* As$_5$Ca$_8$S (I$\bar{4}$), Sn on the As site (Sn$_{As}$) (site 2 of 2), 1 out of 10: SevenNet-0 (machine-learned potential) energy of substitution 1.50 eV
* Ba$_2$Ga$_7$Mg (P$\bar{4}$m2), Ag on the Mg site (Ag$_{Mg}$), 1 out of 4: hybrid DFT (HSE06) energy of substitution 0.24 eV
* IrLaP$_2$Ru (I$\bar{4}$m2): DFT (r2SCAN) calculated energy gap 0.00 eV
* Al$_2$BInP$_4$ (C2), Ga on the B site (Ga$_{B}$), 1 out of 6: DFT (r2SCAN) energy of substitution -2.28 eV
* Sb$_3$SeTe (P2/m): PET-MAD-S 1.6 (machine-learned potential) (remark: doubtful: it relaxed to a cell whose proportions differ from the given one's by over 8%) E$_f$ -0.10 eV atom⁻¹
* ZrSn3S7Se (Pm): MACE-MPA-0+D3(BJ) (machine-learned potential) E$_f$ -0.77 eV atom⁻¹
* BaPdSi$_3$ (I4mm), (100) facet, 8.7 Å thick film: MS-PBEl (remark: doubtful) average DOS within approximately ±0.2 eV of the Fermi level 0.371 states/eV per atom
* AsCa$_2$I (R$\bar{3}$m), (11$\bar{2}$0) facet, 8.7 Å thick film: DFT (PBEsol) E$_{vac}$ − E$_{CBM}$ 2.49 eV
* Nb2MoNi (P4/mmm), (110) surface, 6.8 Å film: DFT (PBEsol) surface energy γ 2.51 J/m^2
* IrKSe$_2$ (R$\bar{3}$m): DFT (PBEsol) min. optical phonon freq. at Γ (imag. as negative) 100.1 cm^-1
* Al$_2$O$_5$V (Cmcm), (001) facet, 9.6 Å thick film: DFT (r2SCAN) mean NN distance 1.787 Å, distance between the top and bottom atomic planes of the slab 7.686 Å, closest atom–atom distance 1.671 Å
* Ag$_4$In (R$\bar{3}$m): r2SCAN+D3(BJ) (remark: doubtful) average DOS within approximately ±0.2 eV of the Fermi level 0.315 states/eV per atom
* Cu$_5$Rh (P4/mmm), (110) facet, 7.3 Å thick film: PET-OMat-S (machine-learned potential) surface energy γ 1.70 J/m^2
* BiVO$_4$ (BVO) (Pnna), W on the vanadium site (W$_{V}$), 1 out of 8: PBEsol+U total spin moment m$_s$ of the cell 1 μB, maximum local spin moment 0.603 μB
* AsNb$_6$PS$_{12}$ (Pm): DFT (r2SCAN) E$_f$ -0.86 eV atom⁻¹
* CoNi$_2$Sn$_4$ (C2/m), (110) facet, 3.8 Å thick film: DFT (PBEsol) surface energy γ 1.29 J/m^2
* GeS$_4$Sc$_5$Se (C2/m): PET-OMAD-S (machine-learned potential) polycrystalline transverse sound velocity 3.597 km/s, Θ$_D$ (elastic) 440.1 K
* NiV (P4/mmm), (110) facet, 8.8 Å thick film: DFT (r2SCAN) mean NN distance 2.453 Å, distance between the top and bottom atomic planes of the slab 7.004 Å, closest atom–atom distance 2.428 Å
* Mo$_3$S$_6$TaTe$_2$ (Cm): r2SCAN+D3(BJ) average bond length from S to its 3 closest atoms 2.415 Å
* CaPZn (C2/m), (110) facet, 7.4 Å thick film: AM05 (remark: doubtful: it includes the strain energy of another functional's geometry) surface energy γ 1.23 J/m^2
* AgCa$_4$Pd (P4/mcc): SevenNet-0 (machine-learned potential) E$_f$ -0.39 eV atom⁻¹
* Ti2As (I4/mmm): PBEsol+DMFT largest long-lived d-shell local moment in the paramagnetic state 0.199 μB, largest unscreened (instantaneous) d-shell local moment 1.657 μB, quasiparticle mass enhancement 1.248
* Cs$_3$La$_3$S$_5$Te (Cm): DFT (PBEsol) E$_{mix}$ (ref. CsLaS$_2$ and CsLaTe$_2$, both R$\bar{3}$m) 15.21 meV atom⁻¹
* CoRuTaTi (Pmmm), Fe on the Co site (Fe$_{Co}$), 1 out of 8: DFT (PBEsol) average DOS within approximately ±0.4 eV of the Fermi level 0.826 states/eV per atom, degree of spin polarisation around E$_F$ 15.16 %, total spin moment m$_s$ of the cell 11.32 μB, maximum local spin moment 1.254 μB
* S$_6$SnTiZr (R3), sheet, 1 monolayer: HISS E$_{vac}$ − E$_{CBM}$ 5.85 eV
* As2S5 (Fdd2): DFT (PBEsol) lattice constant a 10.55 Å, unit cell dimension b 22.46 Å, unit-cell edge length c 6.433 Å
* CGe$_{13}$ (I$\bar{4}$m2), neutral vacant Ge site (Va$_{Ge}$) (site 6 of 7), 28-atom simulation cell: GFN1-xTB (tight binding) average DOS within approximately ±0.4 eV of the Fermi level 0.254 states/eV per atom
* FeSi-type RuSi (P213), Ca substituting for Ru, 1 in 16: DFT (r2SCAN) lattice constant a 4.742 Å, mean dopant-site bond length (CN = 13) 2.791 Å, relative variation of the volume per atom 2.311 %
* 1T-zirconium ditelluride (P$\bar{3}$m1), Sc on the Zr site (Sc$_{Zr}$), 1 out of 9: rev-vdW-DF2 average DOS within approximately ±0.4 eV of the Fermi level 0.313 states/eV per atom
* La$_2$MgY (C2/m): DFT (r2SCAN) lattice constant a 7.620 Å, unit cell dimension b 7.619 Å, unit-cell edge length c 9.843 Å
* AuSbSn (P2$_1$3), (001) facet, 6.6 Å thick film: TM (remark: doubtful: it includes the strain energy of another functional's geometry) surface energy γ 0.65 J/m^2
* BaPtSi$_3$ (I4mm), (100) facet, 4.4 Å thick film: DFT (PBEsol) average DOS within approximately ±0.2 eV of the Fermi level 0.574 states/eV per atom